{"formula": "VPt4Ni3Si4", "sg": "Pm", "xc": "DFT-PBEsol", "formation energy from the elements [eV per atom]": -0.6}
{"formula": "TiNbGa2As2", "sg": "P4mm", "xc": "DFT-PBEsol", "remark": "without LO-TO splitting", "highest-frequency Γ mode without LO–TO splitting [cm-1]": 277}
{"formula": "CdHg2S2Se", "sg": "R3m", "case": "-2.25% biaxial strain in the (0001) plane", "xc": "Stillinger-Weber (force field)", "elastic strain energy [meV/atom]": 9.701, "average in-plane stress (σxx + σyy)/2 (tensile > 0) [GPa]": -2.716}
{"formula": "Ti2Sn", "sg": "P63/mmc", "xc": "DFT (LDA)", "remark": "doubtful: the average over energy may be far from the value at the Fermi level itself, and can even change the other way", "density of states N(E) averaged over approximately EF ± 0.2 eV [states/eV per atom]": 0.663}
{"formula": "ScTa5", "sg": "Cm", "case": "external pressure of 1 GPa", "xc": "DFT-PBEsol", "volume [Å3/atom]": 18}
{"formula": "BaCaMnO4", "sg": "I4mm", "case": "uniaxially strained by +1.5% along [001]", "xc": "DFT-PBEsol", "remark": "doubtful", "electron effective mass m* [mₑ]": 0.40}
{"formula": "Hf4FeZn3", "sg": "P4/mmm", "case": "FM spin arrangement", "xc": "DFT (LDA)", "calculated band gap [eV]": 0.0}
{"formula": "VZnCd2In3", "sg": "C2/m", "xc": "HSE12", "calculated band gap [eV]": 0.0}
{"formula": "Ta2Cr3Fe", "sg": "R-3m", "xc": "MACE-MPA-0 (machine-learned potential)", "softest optical mode frequency at q = 0 (negative if unstable) [cm-1]": 107.2}
{"formula": "Cs2K2Mg4Sb3As", "sg": "I4mm", "xc": "DFT-r2SCAN", "formation energy from the elements [eV per atom]": -0.7}
{"formula": "AlB4Sb3P2", "sg": "Fmm2", "xc": "r2SCAN+rVV10", "volume [Å3/atom]": 20}
{"formula": "VAlO3", "sg": "P63/mmc", "case": "spin spiral, turn angle 90°", "xc": "DFT-PBEsol", "magnetic moment [Bohr magnetons per atom]": 0.0}